When Rb3Li3As2 (R-3m) is calculated with r2SCAN+rVV10, the abs(C_Q) for As is 6.77 MHz and the highest pure quadrupole resonance frequency of arsenic is 3.38 MHz.
When Sc3RhC4 (Immm) is calculated with DFT-r2SCAN, the scandium 3d density of states at the Fermi energy per eV per scandium atom is 0.34, the rhodium 4d density of states at the Fermi energy per eV per rhodium atom is 0.40 and the carbon 2p density of states at the Fermi energy per eV per carbon atom is 0.22.
When (NH4)4P4S8·2H2O (Pbam) is calculated with r2SCAN+rVV10, the minimum hydrogen–oxygen bond distance d_min is 0.97 Å, the minimum nitrogen–hydrogen bond distance d_min is 1.02 Å and the minimum phosphorus–sulfur bond distance d_min is 1.99 Å.
We ran DFT-r2SCAN on BaAg10Zn2 (Fmmm) and found that its reflectivity (450 nm) is 75 %, its reflectivity (550 nm) is 78 %, its reflectivity (633 nm) is 81 % and its reflectivity (650 nm) is 82 %.
When V5Zn (C2/m) is calculated with DFT-r2SCAN, the mean atomic volume is 13.3 Å³/atom.
We ran DFT-r2SCAN on Ag3GaAl6 (P-3m1) and found that its reflectivity (450 nm) is 84 %, its reflectivity (550 nm) is 82 %, its reflectivity (633 nm) is 83 % and its reflectivity (650 nm) is 83 %.
When Zr2CuZn6 (P-3m1) is calculated with DFT-r2SCAN, the DOS at the Fermi level is 0.50 per eV per atom.
We ran r2SCAN+U on SrCoPaO5 (C2/c) and found that its mean Bader charge on strontium atoms is 1.66 e, its mean Bader charge on cobalt atoms is 1.65 e, its mean Bader charge on protactinium atoms is 2.97 e and its mean Bader charge on oxygen atoms is -1.26 e.